At the r2SCAN level, AlZrSbO6 (P42nm) shows a mean longitudinal polar phonon of 80 meV.

At the r²SCAN+rVV10 level, MgCaTe2 (R-3m, No. 166) (absolute temperature 300 K) shows a lattice thermal conductivity within one 100 nm grain (a) of 2.5 W/(m K), a lattice thermal conductivity within one 100 nm grain (b) of 2.5 W/(m K) and a lattice thermal conductivity within one 100 nm grain (c) of 2.7 W/(m K).